Computed values

HSE06 predicts that an O atom (bonded to 1 Si at 1.63 Å and 2 Hf at 2.15 to 2.17 Å; 4.7 Å from the defect's centre; 0.2 Å into the amorphous SiO2 from the interface) at an O vacancy with added 2 F (charge 0; 0.8 Å into the amorphous HfO2 from the interface) in a stack of a-HfO2 on a-SiO2 (remark: one small model of the interface; includes a wider rearrangement of the stack) has a ground-state intrinsic atomic orbital (IAO) charge on the oxygen atom of -0.85 e. HSE06 gives an O atom (bonded to 1 Si at 1.69 Å and 2 Hf at 2.08 to 2.31 Å; 2.5 Å from the defect's centre; 0.2 Å into the amorphous SiO2 from the SiO2/HfO2 interface nearest the channel's upper face) at an O vacancy (charge 0; 2.1 Å into the amorphous SiO2 from the SiO2/HfO2 interface nearest the channel's upper face) in a stack of HfO2-on-SiO2 dielectric stack on the (001) surface of silicon (remark: one small model of the interface) a ground-state intrinsic atomic orbital (IAO) charge on the oxygen atom of -0.84 e. HSE06 predicts that an O atom (bonded to 2 Al at 1.75 to 1.76 Å and 1 Ga at 1.94 Å; 3.9 Å from the defect's centre; 1.2 Å into the amorphous Al2O3 from the interface) at an O vacancy with 2 N in place of 2 O beside it (charge +2; 0.8 Å into the amorphous InGaZnO4 from the interface) in a stack of a-Al2O3 on a-InGaZnO4 (remark: one small model of the interface; includes a wider rearrangement of the stack) has a ground-state intrinsic atomic orbital (IAO) charge on the oxygen atom of -0.86 e. HSE06 predicts that an O atom (bonded to 2 Si at 1.63 to 1.65 Å with an angle of 124°; 2.6 Å from the defect's centre; 5.9 Å into the amorphous SiO2 from the interface) at an O vacancy (charge 0; 3.4 Å into the amorphous SiO2 from the interface) in a stack of SiO2 on Si(110) (remark: one small model of the interface) has a ground-state intrinsic atomic orbital (IAO) charge on the oxygen atom of -0.92 e.